DFT results

Calculations on tetragonal Cs2HgCl2 (P4/nmm, #129) with LAK yield a band gap calculated with the LAK functional of 0.95 eV.